Ir<sub>3</sub>Hf<sub>2</sub>Mg [P4/mmm, #123], (101) slab, 12.0 Å slab; MS0 (remark: doubtful: it includes the strain energy of another functional's geometry); surface energy 2.51 J/m2
Zr2Ge [P4/nmm], (001) surface, 7.7 Å film; DFT-HSE06; theoretical band gap 0.00 eV
WVAsP [Pmn2<sub>1</sub>, #31]; r2SCAN+D3(BJ)-ATM; energy of formation -0.51 eV/atom
LaH<sub>2</sub>I [P-3m1, #164]; rev-vdW-DF2; theoretical smallest direct gap 2.575 eV
W<sub>2</sub>TaTi [P-3m1, #164]; DFT-PBEsol; density of states within about 0.4 eV of the Fermi level 1.014 states/eV per atom
AgAuInAlTe4 [C2]; LC-ωPBE; volume 30.6 Å³/atom
CuLiHPS<sub>4</sub> [P1, #1]; DFT-r2SCAN; elastic Debye temperature 320.1 K
Co<sub>12</sub>Zr<sub>2</sub>P<sub>7</sub> [P-6, #174], Nb<sub>Zr</sub> defect (18-fold site), substitution level 1/4; DFT-PBEsol; substitution energy 1.48 eV